Calculated properties

Crystal & Symmetry & System & Method & Remark & Surface energy [J/m^2] \\
\hline
(110) tetragonal AuLa$_{2}$Ge surface & P4/mmm & 7.7-Å-thick slab & PBEsol & - & 0.8 \\
hexagonal diiron silicide (Fe$_{2}$Si) & P$\bar{6}$2m & (10$\bar{1}$0) surface plane, 11.1-Å-thick slab & PBEsol & - & 2.6 \\
(11$\bar{2}$0) rhombohedral GaZn$_{3}$La$_{4}$ surface & R$\bar{3}$m & 7.8-Å-thick slab & r2SCAN & doubtful: the cell's symmetry or starting geometry may have kept it from a lower structure & 0.8 \\
(10$\bar{1}$0) Ni3Sn-type InTi$_{3}$ surface & - & 10.1-Å-thick slab & PET-OMat-S (machine-learned potential) & - & 1.5 \\
CoPt5 & P4/mmm & (110) surface, 7.7 Å film & SOGGA & doubtful: it includes the strain energy of another functional's geometry & 2.5 \\
orthorhombic rubidium permanganate (RbMnO$_{4}$) & Pnma & (001) surface plane, 7.6-Å-thick slab & PET-OMat-S (machine-learned potential) & - & 0.1 \\
(100) tetragonal barium peroxide surface & I4/mmm & 9.4-Å-thick slab & LDA & - & 1.4 \\
SnGeSSe & Pmmn & (100) surface, 4.0 Å film & PET-OMat-S (machine-learned potential) & - & 0.1 \\